Calculated properties

SnCu3Rh6Si2 in Immm, orthorhombic
functional: DFT-LDA
D(E) averaged from about 0.4 eV below to about 0.4 eV above E_F: 0.478 states/eV per atom

Hf2LaKO6 in P4/mmm, tetragonal
functional: SevenNet-0 (machine-learned potential)
mean atomic volume: 14.0 Å^3/atom

MgHg7SSe7 in P3m1
functional: PET-MAD-S 1.6 (machine-learned potential)
ΔE_f: -0.40 eV per atom

GaAlCu2O4 in P-6m2, hexagonal, 2 + 2 superlattice
functional: DFT (PBEsol)
mean electronic dielectric constant ε_∞: 5.786
lattice thermal conductivity (κ_xx + κ_yy + κ_zz)/3 at room temperature: 30.52 W/mK
300 K lattice thermal conductivity (LTC) transverse to the c axis: 26.96 W/mK
c-axis phonon thermal conductivity κ_ph at room temperature: 37.65 W/mK
isotropic average of the lattice thermal conductivity tensor at room temperature in the absence of isotopic disorder: 31.00 W/mK
orientationally averaged refractive index in the long-wavelength limit: 2.405

CaIn2TiO6 in R3, at 3 GPa
functional: r2SCAN+D3(BJ)
mean electronic dielectric constant ε_∞: 4.528
orientationally averaged refractive index in the long-wavelength limit: 2.128
optical anisotropy Δn (n_e − n_o): -0.081

InYS2 in P63/mmc, hexagonal
functional: DFT-LDA
remark: doubtful: it includes the strain energy of another functional's geometry
ΔE_f: -1.50 eV per atom

In2ZrY in Fm-3m, cubic
functional: PBEsol+SOC
D(E) averaged from about 0.2 eV below to about 0.2 eV above E_F: 1.250 states/eV per atom

Ag4NaBr5 in I4/mmm, tetragonal, +1.6% biaxial strain in the (001) plane
functional: GFN1-xTB (tight binding)
mean atomic volume: 25.3 Å^3/atom